First-principles data

Calculations on ferroelectric orthorhombic (Pca2_1) Hf₀.₅Zr₀.₅O₂(111) sandwiched between short-circuited Ir(111) electrodes (6 cation planes thick, ordered alloy, fcc Ir strained to fit the film, abrupt single-domain model, polarization counted from cubic fluorite, with 1/2 O added and 1/2 H added for each outermost cation at its top interface, polarized toward the top interface) with r2SCAN+rVV10 (remark: not checked against measurements) yield a ratio of the out-of-plane polarization in the middle of the film to that of the bulk of 129 %.

With r2SCAN+rVV10, we obtain for a shorted capacitor of wurtzite Al0.67Sc0.33N (0001) between Pt(111) electrodes (8 cation planes thick, ordered alloy with zigzag chains of the rarer cation, fcc Pt strained to fit the film, abrupt single-domain model, with Ru in place of the metal of the electrode's first plane at its top interface, polarized toward the top interface) (remark: not checked against measurements) a ratio of the out-of-plane polarization in the middle of the film to that of the bulk of 100 %.

With r2SCAN+rVV10, we obtain for a short-circuited TiN(111)/Al₀.₆₇Sc₀.₃₃N(0001)/TiN(111) capacitor with a wurtzite film and Ti-terminated electrodes (8 cation planes thick, ordered alloy with zigzag chains of the rarer cation, rock-salt TiN strained to fit the film, single domain, with Ga in place of all the outermost cations at its top interface, polarized toward the top interface) (remark: not checked against measurements; the electrode is strained by up to 5.6%; an interface reacted) a ratio of the out-of-plane polarization in the middle of the film to that of the bulk of 99 %.

With r2SCAN+rVV10, we obtain for a shorted FeCAP made of (001)-oriented Pca21 Hf₀.₅Zr₀.₅O₂ and (100)-oriented, oxygen-terminated IrO₂ electrodes (8 cation planes thick, ordered alloy, rutile IrO2 strained to fit the film, abrupt single-domain model, polarization counted from cubic fluorite, with 1/2 N added for each outermost cation at its top interface, polarized toward the top interface) (remark: not checked against measurements) a ratio of the out-of-plane polarization in the middle of the film to that of the bulk of 86 %.

Calculations on ferroelectric orthorhombic (Pca2_1) Hf₀.₅Zr₀.₅O₂(111) sandwiched between short-circuited Pt(111) electrodes (6 cation planes thick, ordered alloy, fcc Pt strained to fit the film, abrupt single-domain model, polarization counted from cubic fluorite, with 1/2 O removed and 1/2 N added for each outermost cation at its top interface, polarized toward the top interface) with r2SCAN+rVV10 (remark: not checked against measurements; an electrode reconstructed) yield a ratio of the out-of-plane polarization in the middle of the film to that of the bulk of 94 %.